Computed values

With mBJ, we obtain for monoclinic LuAlSi2O7 (C2/c, #15) a hole mass (harmonic mean over directions) of 3.506 m_e.